DFT results

## Ti13Nb4O4N15 (space group P-3m1), (0001) surface
GGA-PBEsol results
surface energy: 0.01 J/m^2

## Ga₃F₈ (space group No. 12)
r²SCAN results
clamped-ion permittivity ε_∞ computed with the r2SCAN functional: 2.15

## BiGa₂AsO₆ (space group No. 146)
r²SCAN results
ΔE_f: -1.66 eV per atom

## Mn2W3N5 (space group P-6m2)
r²SCAN results
volume: 10.2 Å3/atom

## K₄ZnO₃ (space group No. 9)
HSE results
calculated lowest direct bandgap: 3.01 eV

## LiGe₆(BF₄)N₆F₆ (space group No. 147)
r²SCAN results
clamped-ion permittivity ε_∞ computed with the r2SCAN functional: 2.84

## LuZrN₂ (space group No. 166)
r²SCAN results
bulk modulus K: 227 GPa

## Cs2MgBeAs2 (space group Ibam)
r2SCAN+rVV10 results
calculated bandgap: 1.17 eV

## MgAl2O4 spinel (space group Fd-3m), (100) surface
r2SCAN+rVV10 results
E_vac − E_VBM: 6.54 eV

## CsBe2ScAl6V2O18 (space group R-3m)
HSE results
calculated bandgap: 4.52 eV

## In2N (space group P63mc)
r2SCAN+rVV10 results
net magnetization: 0.00 μB/atom

## SrCo₂F₆ (space group No. 162), (11-20) face
r²SCAN results
surface energy: 0.63 J/m^2

## AcMgSi (space group No. 129)
r²SCAN results
bulk modulus K: 55 GPa

## TaAu₂ (space group No. 63)
r²SCAN results
net magnetization: 0.00 μB/atom

## A15 Mo₃Ga (space group No. 223), (210) face
r²SCAN results
surface energy: 2.89 J/m^2

## Cs₂Sr₃Ti₄O₁₁F₂ (space group No. 139)
HSE results
calculated lowest direct bandgap: 3.62 eV

## Ag₇(SeO₄)₄ (space group No. 5)
r²SCAN results
ΔE_f: -0.52 eV per atom

## Er2ScNi2 (space group R-3)
r²SCAN results
modulus of rigidity: 10 GPa
E-modulus: 29 GPa

## Ni₂₅Si₉ (space group No. 147), (0001) face, no spin
r²SCAN results
surface energy: 2.25 J/m^2

## SrAg₁₅CuCd₇Ge₈Se₃₂ (space group No. 1)
HSEsol results
calculated bandgap: 0.89 eV

## Sr₄Al₆O₁₂Se (space group No. 217)
an estimate of Ce³⁺'s light (r2SCAN+U ΔSCF and a learned potential's force constants) results
estimated Stokes shift for trivalent cerium: 0.13 eV
estimated FWHM of each of the two Ce³⁺ emission bands at 300 K: 145 meV

## FeGaV₂O₈ (space group No. 12)
r2SCAN+U results
largest site-resolved magnetic moment: 4.01 μ_B
magnetization: 0.00 T
energetic preference for ferromagnetism over the lowest-lying alternative ordering: -5 meV per magnetic atom

## Sc₃Co₄Al₈ (space group No. 225)
r²SCAN results
modulus of rigidity: 90 GPa
E-modulus: 217 GPa

## SrHfSiO₅ (space group No. 15)
HSE results
calculated lowest direct bandgap: 6.51 eV
density: 5.79 g/cc
E_compound − E_competing phases: 12 meV atom⁻¹